Simulation summary

With GGA-PBEsol, we obtain for H1 I3 K4 (space group Pm3̄m) a volume of 40.5 Å³ per atom.